Hf₆OsSb₂ in P-62m was studied in GGA-PBEsol, where its PBEsol (∂P/∂T)_V at 300 K equals 3.61 MPa/K and its magnitude of (∂P/∂T)_V at 300 K from PBEsol equals 3.61 MPa/K.
Within GGA-PBEsol, CaZn₂Si₂ in I4/mmm is found to have a PBEsol (∂P/∂T)_V at 300 K of 3.59 MPa/K.
Within GGA-PBEsol, LiHgCd₂ in Cmcm is found to have a PBEsol (∂P/∂T)_V at 300 K of 4.59 MPa/K.
Cu3Au-type PaIr₃ was studied in GGA-PBEsol, where its PBEsol (∂P/∂T)_V at 300 K equals 5.29 MPa/K and its absolute value of the mean linear thermal expansion coefficient at 300 K (PBEsol) equals 6.3 ppm/°C.